{"formula": "titanium (Ti)", "sg": "P63/mmc", "case": "W_Ti at the prismatic ⟨a⟩ edge dislocation, slip vector 1/3⟨11-20⟩, slip plane (1-100), dislocation line parallel to [0001], linear defect density 1 per 9.2 Å", "xc": "PBEsol", "nearest-neighbor distance of W at the dislocation core [angstrom]": 2.55, "Löwdin charge on W at the dislocation core [e]": -0.24, "distance from the dislocation core center to the most stable site [angstrom]": 3.9, "ΔV/V (Voronoi) of its most favorable site in the clean core [%]": -1.6}
{"formula": "added W atom in a-Ta3N5", "case": "in the +4 charge state, mean over the most stable site of each cell", "xc": "r²SCAN", "remark": "this method missed its lab check; a learned potential made the glass; charge or spin leaves the guest in some cells; an electronic state is unsure", "first-neighbour distance of the W atom [angstrom]": 1.86}